Computed values

formula & system & functional & remark & IR intensity per cell with the field normal to the surface [km/mol] \\
\hline
OH-terminated Si(111) (one OH per surface Si atom) & band of the O-H stretch of OH bonded to Si (9 modes per cell), 1.2 nm² surface cell & r²SCAN+rVV10 & not checked against measurements; this method's intensities are noisy on Si and Ge, and weak ones by twofold or more; an idealized termination & 130 \\